Simulation summary

crystal & space group & system & theory & remark & result \\
\hline
Si(111), with one OH on each top Si atom & - & recoil ejection of Si(OH) from the surface, outward momentum normal to the surface imparted to the entire Si(OH) moiety, attached via 3 Si–Si bonds with its Si lying 2.15 Å beneath the topmost atom, 1.15 nm² simulation cell, 0 K & RPBE on r2SCAN geometries & the same calculation in r2SCAN missed its lab check on differences between elements' cohesive energies & frozen-atom removal energy (to take neutral Si(OH) far away with every atom frozen) 5.17 eV \\
an extra Ti atom in amorphous Ti47N33O20 & - & relaxed from the largest voids, mean over sites & RPBE on r2SCAN geometries & not checked against measurements; a learned potential made the glass & solution energy (against bulk Ti) -0.53 eV \\
amorphous In-Ga-Zn-O (In:Ga:Zn = 2:1:2) & - & In atom (bonded to 6 O at 2.09 to 2.63 Å), no defects, quench #2 & r2SCAN meta-GGA & such values missed their lab check, which had only other elements; a learned potential made the glass & quadrupole coupling C_Q of ¹¹⁵In -270 MHz; field-gradient asymmetry η 0.11 \\
bare Cu(111) & - & reaction CH3O3S* + H2O → MeSO3H + OH* at a full inhibitor layer of methanesulfonic acid (bound by MeSO3H → CH3SO3* + ½ H2; 5.4 per nm²), 1.48 nm² cell & r2SCAN+rVV10 & this method missed its lab check on layers' densities and losses; other bonds change too & transition-state energy (relative to the separated reactants) 0.15 eV; reaction energy (from the separated reactants to the adsorbed products) -0.32 eV; reaction energy (from the separated reactants to the separated products) 0.84 eV; desorption energy of the gaseous product 1.16 eV \\
SiO$_2$ glass with six Si atoms per OH group (represented by Si$_{36}$O$_{75}$H$_6$) & - & one CH4 molecule, transition state with closest guest–host pair H···O at 2.11 Å, in one cell's bottleneck, bounded by a ring of 12 Si plus 12 O and centred 2.35 Å from the nearest atom of the glass without the guest & r2SCAN+rVV10 & the glass is a bond-switching model & harmonic wavenumber of the guest with the glass held still (13th highest mode) 220 cm-1; harmonic wavenumber of the guest with the glass held still (14th highest mode) 190 cm-1 \\
neutral K atom interacting with a neutral Ca atom in vacuum & - & b = 0 trajectory on the lowest electronic state found, as a function of relative translational energy & scalar-relativistic LDA & not checked against measurements & distance of closest approach (at 1000 eV) 0.4722 Å; distance of closest approach (at 3000 eV) 0.3074 Å \\
α-AlF$_3$(01-12) carrying one AlF$_3$ adspecies & - & reaction Al* + 3 F* + Hhfac(g) → AlF2(hfac)(g) + HF(g) at the added Al atom (originally bonded to 5 F), lateral cell area of 1.92 nm² & HSE06-D3(BJ)//r2SCAN+rVV10 & r2SCAN+rVV10 missed its lab check on which materials etch & overall reaction energy per atom removed 2.26 eV \\
CH$_2$N(ads) → HCN(ads) + H(ads) on hexagonal MoSi$_2$(10-11) (Si termination) & - & - & r2SCAN+rVV10//rev-vdW-DF2 & not checked against measurements & reaction energy (each species adsorbed separately) -0.24 eV \\
elementary step CH$_3$CC* + O* → CH$_2$CC* + OH* on Mo(110) & - & - & harmonic transition-state theory on RPBE//rev-vdW-DF2 & - & log10 of the forward rate constant in s⁻¹ (200 °C, per site at unit coverages) -5.9; log10 of the forward rate constant in s⁻¹ (300 °C, per site at unit coverages) -2.6; log10 of the forward rate constant in s⁻¹ (400 °C, per site at unit coverages) -0.4; log10 of the backward rate constant in s⁻¹ (300 °C, per site at unit coverages) 9.2 \\
a regular Ga-O bond near the interface of amorphous HfO2 on amorphous InGa3Zn2O8 & - & 2.2 Å into the amorphous InGa3Zn2O8 from interface 1, total charge 0, reaction: Ga-O + H2 → Ga-H + H-O & r2SCAN+rVV10 & one path at one site in one model; the bonds that change differ from those named; not checked against measurements & energy of the initial state relative to the neutral site alone and H2 in the gas 0.23 eV; energy of the transition state relative to the neutral site alone and H2 in the gas 1.61 eV; energy of the final state relative to the neutral site alone and H2 in the gas 0.22 eV \\
a-HfO$_2$ (6.7 OH/nm²) & - & reaction [C4H9O3P]H* + Hf(NEtMe)4 → [C4H9O3P]Hf(NEtMe)3* + HNEtMe (Hf(NEtMe)4 = tetrakis(ethylmethylamido)hafnium) at a full inhibitor layer of butylphosphonic acid (bound by BuPO3H2 + OH* → PC4H10O3* + H2O; 3.3 per nm²), less one molecule per cell,, 1.19 nm² periodic slab, gas held at 10 Pa & transition-state theory on optB88-vdW//r2SCAN+rVV10 & not checked against measurements; an unconfirmed saddle; one patch of a glass that a learned potential made; other bonds change too; with estimated vibrations & log10 of the reverse rate constant in s⁻¹ (250 °C) 9.9 \\
an O vacancy with added N near the interface of amorphous Al2O3 on amorphous InGaZnO4 & - & 1.4 Å into the amorphous Al2O3 from interface 2 & HSE06 hybrid DFT & one site in one model; shallow levels aren't counted; includes a wider rearrangement of the stack; a charge that is stable in HSE06 wasn't tried in r2SCAN & stable charge with the Fermi level at the VBM of amorphous InGaZnO4 3 e; stable charge with the Fermi level at the CBM of amorphous InGaZnO4 -1 e \\
SiGe (F-43m) at a substitutional Tl doping level of 7.3×10²⁰ cm⁻³ (Si-site dopant fraction x = 3.12%) & - & ordered-alloy model without spin-orbit coupling, periodic arrangement of neutral dopant atoms, undoped bulk r2SCAN cell dimensions & LAK on r2SCAN geometries & not checked against measurements & Fermi level below the valence band edge (undoped host with as many holes in jellium) 0.289 eV \\
bare W(110) slab & - & surface W atom (bonded to 10 W, and to C of the adsorbate; level with the adsorbate-free surface's top heavy atom; one of 2 alike) beside the adsorbed product of the step RuCp2 → Ru(C5H5)* + C5H5*, coverage = 0.88/nm2 & r2SCAN on r2SCAN+rVV10 geometries & the product may have lower forms & Bader charge of W (ground state) 0.14 e; Bader charge of W (with the core hole, counting its charge) -0.45 e; range of the initial-state W 4f7/2 shifts over the like atoms (highest less lowest) 0.19 eV \\
rhombohedral lanthanum aluminate & - & nitrogen dopant on an oxygen site (N$_{O}$), charge +3, atom: N with 2 O at 1.46 to 1.51 Å, 1 Al at 1.83 Å and 2 La at 2.41 to 2.66 Å, part of the defect & PBEsol ΔSCF on r2SCAN geometries & such values missed their lab check & core-level N 1s binding-energy shift (relative to N on O's site at charge -1) 6.40 eV \\
the reactant complex of the gas-phase oxidative addition Ru(tmm)(CO)2 + Si2H6 → Ru(SiH3)2(tmm)(CO)2 & - & singlet; tmm: trimethylenemethane & ωB97X-D3(BJ) & - & entropy at 298 K and 1 bar relative to the separated reactants -165.1 J/(mol K); Ru-H distance (additional bond between the two reactants) 1.67 Å; Ru-H Mayer bond order (additional bond between the two reactants) 0.44; total Hirshfeld charge on the first reactant's atoms 0.10 e \\
C (carbon) & No. 227 & iridium substitutional (Ir$_{C}$), minimum-energy configuration at every charge state & DD-r2SCAN & - & lowest principal value of the elastic dipole (positive if it expands the crystal) (charge 0) 37.2 eV; middle principal value of the elastic dipole (positive if it expands the crystal) (charge 0) 37.2 eV; highest principal value of the elastic dipole (positive if it expands the crystal) (charge 0) 48.0 eV \\
Cu$_2$O(100) slab with 5.6 bridge-bonded OH per nm² (native Cu oxide model) & - & reaction RuCp2 → C10H9Ru* + H* (by C-H scission; RuCp2 = bis(cyclopentadienyl)ruthenium), 1.43 nm² periodic slab, gas held at 10 Pa & transition-state theory on optB88-vdW//r2SCAN+rVV10 & r2SCAN+rVV10 missed its lab check on sticking probabilities; a by-product's leaving isn't counted; a higher saddle may lie on the way; the product can fall back, so it assumes a further step that takes 1 s & log10 of the net rate per site in s⁻¹, ignoring competing reactions (150 °C) -8.4; log10 of the net rate per site in s⁻¹, ignoring competing reactions (250 °C) -6.7; log10 of the net rate per site in s⁻¹, ignoring competing reactions (350 °C) -6.5; log10 of the net rate per site in s⁻¹, ignoring competing reactions (450 °C) -7.2 \\
perovskite-type SrHfO$_3$ in which magnesium replaces 1 of the hafnium atoms and lanthanum replaces 2 of the strontium atoms in 8 formula units & - & most favorable arrangement found, cell and ions relaxed, space group P1, pseudo-cubic axes with a ≤ b ≤ c, monodomain fixed-strain response at 0 K & DFT (PBEsol) & not checked against measurements & permittivity between fields of ±1 MV/cm (along a) 29.1; polarization induced by 1 MV/cm (along a, in the stiffer sense) 2.49 μC/cm²; energy density stored at 1 MV/cm (along a, in the stiffer sense) 1.24 J/cm³; polarization induced by 1 MV/cm (along a, in the softer sense) 2.49 μC/cm²; energy density stored at 1 MV/cm (along a, in the softer sense) 1.25 J/cm³ \\
amorphous InGaZnO4 of low density (4.75 g/cm³) & - & In atom (with a share of the trapped electrons; neighbours O at 2.15, 2.22 and 2.36 Å; nearest metal Zn at 2.72 Å; 3.9 Å from the defect) at interstitial H (charge -1; as a hydroxyl; nearest metals Zn at 2.5 Å, Zn at 2.5 Å, Zn at 3.2 Å, Ga at 3.6 Å and In at 3.6 Å) & r2SCAN meta-GGA & such values missed their lab check, which had only other elements; a learned potential made the glass; metals trap two of the electrons, and in HSE06 such forms are almost never as stable as charge +1 & quadrupole coupling C_Q of ¹¹⁵In -357 MHz; field-gradient asymmetry η 0.52 \\
Al(CH3CH(CH2)CH3)(EtCp) adsorbed on Al/Co-terminated CoAl(110) & - & - & optB88-vdW//rev-vdW-DF2 & the same calculation in rev-vdW-DF2 missed its lab check; the program warned about an electronic state & formation energy (against Al(s), CH4(g) and H2(g)) 6.42 eV \\
wurtzite AlN with Sc on 4.17% of the cation sites & - & stress-free, one quasi-random Al46Sc2N48 cell, lowest unconstrained path found for polarization reversal in 48 formula units & r2SCAN meta-GGA & not checked against measurements & switching barrier 84.1 meV per formula unit \\
AlH$_2$(acac)/Ni(111) & - & acac: acetylacetonate & rev-vdW-DF2 & this method missed its lab check on binding energies; a bond is so stretched that an adsorbate may be little more than its pieces; a pose with a barely broken bond is lower; some starts fell apart, so it may be short-lived & harmonic free energy of adsorption at 10 Pa (200 °C) -0.75 eV; harmonic free energy of adsorption at 10 Pa (300 °C) -0.45 eV; harmonic free energy of adsorption at 10 Pa (400 °C) -0.15 eV \\
low quartz (silica) & - & carbon dopant on an oxygen site complexed with a fluorine interstitial defect (C$_{O}$–F$_{i}$), charge 0, spin 1/2, about C1 symmetry, nucleus: Si with 3 O at 1.61 Å and 1 C at 1.82 Å, 1.82 Å from the atom with the most spin, mean of 2 alike & HSE06 hybrid DFT & - & net spin on the atom (in its Voronoi cell) 0.019 electrons; net s spin on the atom (in its PAW sphere) -0.005 electrons; net p spin on the atom (in its PAW sphere) -0.004 electrons; net d spin on the atom (in its PAW sphere) 0.009 electrons \\
(10-14) NiCl$_2$ surface & - & ligand transfer Cl* + Si(CH3)3(NMe2) → NMe2* + SiCl(CH3)3, which hands NMe2 to a top Ni atom (originally bonded to 5 Cl), lateral cell area of 1.44 nm² & r2SCAN+rVV10 & not checked against measurements; includes a rearrangement after desorption; its electronic state is in doubt & desorption energy of the gaseous product -0.56 eV \\
gaseous SiCl2(py) & - & name: dichloro(pyridine)silicon & ωB97M-V//ωB97X-D3(BJ) & - & Si 3s share of the orbital emptied by vertical ionization 33 %; Si 3p share of the orbital emptied by vertical ionization 31 %; Cl 3p share of the orbital emptied by vertical ionization 28 %; root-mean-square radius of the orbital emptied by vertical ionization 1.9 Å \\
the gas-phase dissociative electron attachment e⁻ + Ta(GeH3)Cl4 → Ta(GeH3)Cl3 + Cl⁻ & - & - & B2GP-PLYP-D3(BJ)//ωB97X-D3(BJ) & not checked against measurements & thermochemical threshold energy at 0 K 0.46 eV \\
SiCl3I adsorbed on Si-terminated tetragonal WSi2(112) & - & - & optB88-vdW//rev-vdW-DF2 & the same calculation in rev-vdW-DF2 missed its lab check & adsorption energy (negative if bound) -0.63 eV; formation energy (against HCl(g), SiH4(g), HI(g) and H2(g)) -3.72 eV \\
PtAl$_2$ (platinum dialuminide) & No. 225 & 0.2 atomic percent excess platinum & RPBE + dilute-defect thermodynamics & the same calculation in r2SCAN missed its lab check on diffusion in compounds; a lower path may exist & effective activation energy at 300 °C of diffusion by the Pt vacancy, formation plus migration 4.77 eV; effective activation energy at 300 °C of diffusion by the Al antisite-vacancy pair, formation plus migration 6.29 eV; effective activation energy at 300 °C of diffusion by the Pt antisite-vacancy pair, formation plus migration 3.87 eV \\
H interstitial in 1:3:2 (In:Ga:Zn) amorphous In-Ga-Zn oxide & - & avg. over sites & HSE06 (relaxed in HSE06) & a learned potential made the glass; not checked against measurements & lowest single-hop barrier (charge +1, the proton moves to another O) 0.70 eV \\
C$_2$H$_6$ adsorbed on fluorinated β-Ga$_2$O$_3$(010) with 2.9 terminal and 8.7 bridging F per nm² & - & adsorbed as the whole molecule, 0.73 per square nanometre & ωB97M-V//r2SCAN+rVV10 & not checked against measurements; the surface is metastable, as it has a lower form & adsorption energy (negative if bound) -0.40 eV \\
zinc-blende GeSi & No. 216 & calcium dopant on a germanium site (Ca$_{Ge}$) & HSE06 hybrid DFT & - & distance from the Ca atom to its nearest neighbour, Si (charge 0) 2.74 Å; displacement of the Ca atom from the lattice site (charge 0) 1.22 Å; distance from the Ca atom to its nearest neighbour, Si (charge -1) 2.75 Å; displacement of the Ca atom from the lattice site (charge -1) 1.16 Å; distance from the Ca atom to its nearest neighbour, Si (charge -2) 2.77 Å; displacement of the Ca atom from the lattice site (charge -2) 1.14 Å \\